{"compound": "C on Si's site with added H near the interface of nitrided SiO2 on the polar faces of 4H-SiC", "system": "0.7 Å into the 4H-SiC from interface 1, the Si face, (0001), of 4H-SiC against nitrided SiO2", "method": "r2SCAN", "remark": "one site in one model; not checked against measurements", "hydrogen binding energy (> 0 if bound) relative to the interstitial 4.9 Å within 4H-SiC, E_F at the CBM of 4H-SiC [eV]": 2.34}